crystal & space group & functional & remark & bulk modulus K [GPa] \\
\hline
rhombohedral Li₄HgN₂ & No. 166 & DFT-PBEsol & - & 67 \\
tetragonal ZrTi₂InB & No. 123 & PET-OMat-S (machine-learned potential) & - & 117 \\
monoclinic Ga₄Br₃Cl & No. 8 & rVV10 & - & 18 \\
tetragonal K₂AgF₅ & No. 123 & DFT (LDA) & - & 32 \\
CaRuSn & P4/nmm & DFT-HSE06 & - & 61 \\
orthorhombic ZrMoNiSi₃ & No. 38 & MACE-MPA-0 (machine-learned potential) & - & 148 \\
monoclinic HgGa₂Se₂Te₂ & No. 5 & PET-OMat-S (machine-learned potential) & - & 28 \\
tetragonal AgHg₂AlS₄ & No. 121 & PET-OMat-S+D3(BJ) (machine-learned potential) & - & 62 \\
YScZn2 & P4/mmm & DFT-HSE06 & - & 69 \\
Ca2Rh2Zn & Immm & PET-OMAD-S (machine-learned potential) & - & 82 \\
Nb3Fe3Ni3InGa2 & Imm2 & DFT-PBEsol & - & 194 \\
tetragonal Hf₂IrAg & No. 123 & MACE-MPA-0 (machine-learned potential) & - & 152 \\
tetragonal Ti₂TaRh₃ & No. 123 & SevenNet-l3i5 (machine-learned potential) & - & 154 \\
tetragonal MgAg₂SiS₄ & No. 82 & DFT-PBEsol & - & 67 \\
MgHgSeTe & R3m & PET-OMAD-S (machine-learned potential) & - & 41 \\
tetragonal MgCoGa & No. 107 & SevenNet-0 (machine-learned potential) & doubtful: it relaxed to a cell whose proportions differ from the given one's by over 8% & 90 \\